Formula	Symmetry	System	Functional	Result	experiment
rhombohedral Al<sub>2</sub>ScGaO<sub>6</sub>	R3	+1.6% biaxial strain in the (11-20) plane, other dimensions held	DFT (PBE)	mean nearest-neighbour (NN) spacing 1.942 Å; d<sub>min</sub>(O–first shell) 1.902 Å; longest O bond length in the first coordination shell 2.225 Å	-
tetragonal NbF<sub>5</sub> (niobium(V) fluoride)	I4/m	-	PBE+D3(BJ)	calculated density 3.558 g/cm^3; mean nearest-neighbour (NN) spacing 1.902 Å; cell parameter a 6.553 Å; length of lattice vector c 4.084 Å; ⟨d⟩ from the Nb site to its 6 NNs 1.930 Å	NbF5 (monoclinic, C2/m): density 3.54 g/cm³ (single crystal)